DFT-PBEsol run on ordered TaTiGe₀.₅Si₀.₅ [P4mm] (remark: doubtful) finished: free-carrier plasma energy in the c direction = 2.832 eV
DFT-PBEsol run on BaRhIrAl₂ [I4̄m2], lattice fixed to that of BaRhIrSn₂ (remark: doubtful) finished: free-carrier plasma energy in the c direction = 2.282 eV, ρλ along the c-axis = 34.12 10⁻¹⁶ Ω m²
DFT-PBEsol run on W₄Pt [R3̄m], lattice fixed to that of V₄Pt (remark: doubtful) finished: free-carrier plasma energy in the c direction = 7.033 eV
DFT-PBEsol run on YZr₂ [R3̄m] (remark: doubtful) finished: free-carrier plasma energy in the c direction = 3.822 eV
DFT (r2SCAN) run on TiTaN [P4/nmm] (remark: doubtful) finished: free-carrier plasma energy in the c direction = 2.682 eV
optB88-vdW run on TaZn [P4/mmm] (remark: doubtful) finished: free-carrier plasma energy in the c direction = 3.619 eV
DFT-PBEsol run on ordered ScTe₀.₅S₀.₅ [R3̄m] (remark: doubtful) finished: free-carrier plasma energy in the c direction = 1.086 eV, ρλ along the c-axis = 122.0 10⁻¹⁶ Ω m²
DFT (r2SCAN) run on Ba₂CuN₂ [I4/mmm] (remark: doubtful: two programs disagree under PBEsol) finished: free-carrier plasma energy in the c direction = 0.269 eV, ρλ along the c-axis = 2091 10⁻¹⁶ Ω m²
DFT-PBEsol run on AuRh [P6̄m2] finished: free-carrier plasma energy in the c direction = 5.961 eV, mean ρ_0 × λ over crystal directions = 6.163 10⁻¹⁶ Ω m², product of resistivity and electron mean free path in the ab plane = 6.555 10⁻¹⁶ Ω m², ρλ along the c-axis = 5.504 10⁻¹⁶ Ω m²
DFT-PBEsol run on Lu2SnN [R-3m] (remark: doubtful) finished: free-carrier plasma energy in the c direction = 2.299 eV, ρλ along the c-axis = 56.08 10⁻¹⁶ Ω m²
DFT (r2SCAN) run on CaLa₂InN [P4/mmm] (remark: doubtful) finished: free-carrier plasma energy in the c direction = 1.579 eV
DFT-PBEsol run on SrAl₂H₂ [P3̄m1], lattice fixed to that of SrGa₂H₂ (remark: doubtful) finished: free-carrier plasma energy in the c direction = 2.180 eV, ρλ along the c-axis = 67.75 10⁻¹⁶ Ω m²
DFT-PBEsol run on La₂InCuSi₂ [P6̄m2] (remark: doubtful) finished: free-carrier plasma energy in the c direction = 1.653 eV
MS2 run on RhB [P6̄m2] (remark: doubtful) finished: free-carrier plasma energy in the c direction = 2.674 eV
DFT (r2SCAN) run on Ta₂CuAl [I4/mmm] (remark: doubtful) finished: free-carrier plasma energy in the c direction = 3.078 eV
DFT-PBEsol run on TaZn3 [P-6m2] (remark: doubtful) finished: free-carrier plasma energy in the c direction = 3.914 eV, ρλ along the c-axis = 19.55 10⁻¹⁶ Ω m²
DFT (r2SCAN) run on Zr₅Cd [P4/mmm] (remark: doubtful) finished: free-carrier plasma energy in the c direction = 3.305 eV
DFT-PBEsol run on TaZnGaGe [I4̄m2] (remark: doubtful) finished: free-carrier plasma energy in the c direction = 3.199 eV
DFT-PBEsol run on Zr₂AgGa [P4/mmm] (remark: doubtful) finished: free-carrier plasma energy in the c direction = 3.542 eV, ρλ along the c-axis = 21.30 10⁻¹⁶ Ω m²
DFT-PBEsol run on RuPtNi₂Ge₂ [P4mm] finished: free-carrier plasma energy in the c direction = 2.888 eV, mean ρ_0 × λ over crystal directions = 17.43 10⁻¹⁶ Ω m², product of resistivity and electron mean free path in the ab plane = 18.81 10⁻¹⁶ Ω m², ρλ along the c-axis = 15.21 10⁻¹⁶ Ω m², ν_VRH = 0.401
optB88-vdW run on hexagonal TiB₂ (remark: doubtful) finished: free-carrier plasma energy in the c direction = 3.362 eV
DFT (r2SCAN) run on BaZnSi₃ [I4mm], lattice fixed to that of BaZnAl₃ (remark: doubtful) finished: free-carrier plasma energy in the c direction = 1.908 eV, ρλ along the c-axis = 75.84 10⁻¹⁶ Ω m²
DFT (r2SCAN) run on MoAgPt [I4mm] (remark: doubtful) finished: free-carrier plasma energy in the c direction = 4.611 eV
DFT-PBEsol run on Ti3Ag2Ga [P4/mmm] (remark: doubtful) finished: free-carrier plasma energy in the c direction = 2.478 eV
DFT (r2SCAN) run on Mo2P3 [P-6m2] (remark: doubtful) finished: free-carrier plasma energy in the c direction = 0.591 eV, ρλ along the c-axis = 314.4 10⁻¹⁶ Ω m²
DFT (r2SCAN) run on Ti3Ga [I4/mmm] (remark: doubtful) finished: free-carrier plasma energy in the c direction = 2.264 eV, ρλ along the c-axis = 25.91 10⁻¹⁶ Ω m²
DFT-PBEsol run on Zr₂Mo₃Al [R3̄m], lattice fixed to that of Zr₂V₃Al (remark: doubtful) finished: free-carrier plasma energy in the c direction = 3.747 eV, ρλ along the c-axis = 18.01 10⁻¹⁶ Ω m²
DFT-PBEsol run on RuNiSi2 [P4mm] finished: free-carrier plasma energy in the c direction = 3.802 eV, mean ρ_0 × λ over crystal directions = 18.33 10⁻¹⁶ Ω m², product of resistivity and electron mean free path in the ab plane = 21.33 10⁻¹⁶ Ω m², ρλ along the c-axis = 14.30 10⁻¹⁶ Ω m², ν_VRH = 0.322
DFT-PBEsol run on ordered Hf₀.₅Zr₀.₅N [P4/mmm] finished: free-carrier plasma energy in the c direction = 9.097 eV, mean ρ_0 × λ over crystal directions = 6.497 10⁻¹⁶ Ω m², product of resistivity and electron mean free path in the ab plane = 6.508 10⁻¹⁶ Ω m², ρλ along the c-axis = 6.475 10⁻¹⁶ Ω m², relative total energy (P63/mmc phase taken as zero) = 37.99 meV per atom, ν_VRH = 0.253
DFT (r2SCAN) run on V₄Pt [R3̄m] (remark: doubtful) finished: free-carrier plasma energy in the c direction = 4.579 eV
DFT-PBEsol run on BaMgAu₂Si₂ [P3̄m1] (remark: doubtful) finished: free-carrier plasma energy in the c direction = 3.806 eV, ρλ along the c-axis = 18.94 10⁻¹⁶ Ω m²
DFT-PBEsol run on Sc₂AuZn [P4/mmm] finished: free-carrier plasma energy in the c direction = 4.543 eV, mean ρ_0 × λ over crystal directions = 20.05 10⁻¹⁶ Ω m², product of resistivity and electron mean free path in the ab plane = 28.04 10⁻¹⁶ Ω m², ρλ along the c-axis = 12.78 10⁻¹⁶ Ω m², ν_VRH = 0.286, polycrystalline P-wave velocity = 4.625 km/s